formula & case & functional & remark & log10 of an upper bound on the high-pressure rate constant in s⁻¹ at 200 °C & log10 of an upper bound on the high-pressure rate constant in s⁻¹ at 300 °C & log10 of an upper bound on the high-pressure rate constant in s⁻¹ at 400 °C \\
\hline
gas-phase reaction Mn(dmp)2 → Mn(dmp) + dmp & dmp: 3-dimethylaminopropyl & a collision-limit estimate on ωB97M(2)//PBE0-D3(BJ) & not checked against measurements & -12.8 & -6.8 & -2.6 \\